Ca2CPNIBr in Pm by PBEsol => hole eff. mass (directional harmonic avg.) 1.496 m0
tetragonal NpNi2Ge2 in P4/mmm, #123, +1.5% uniaxial strain along [001] by PBEsol+SOC (remark: doubtful: the result may owe much to the strain of another method's geometry) => electronic DOS in a window of about ±0.4 eV centered on the Fermi energy 1.582 states/eV per atom
ZnSb2Te in R3m by PET-OMAD-S+D3(BJ) (machine-learned potential) (remark: without LO-TO splitting) => ω_max(Γ) 207 cm-1
Ir2Co4PtGeSi4 in I4mm by PBEsol => atomic volume 12 Å3/atom